DFT results

trigonal Ga₂SSe (space group P3̄m1, trigonal) / PBE+D3(BJ) / lowest optical phonon frequency at Γ (imaginary shown as negative) 23.65 1/cm
tetragonal PtS (space group P4₂/mmc, tetragonal), +1.5% biaxial strain in the (001) plane / PBE / lowest optical phonon frequency at Γ (imaginary shown as negative) 103.2 1/cm
MoS₂, sheet / PW91 / lowest optical phonon frequency at Γ (imaginary shown as negative) 274.6 1/cm
zinc-blende OZn, +1.6% uniaxial strain along [111], other dimensions held / PBE / lowest optical phonon frequency at Γ (imaginary shown as negative) 348.6 1/cm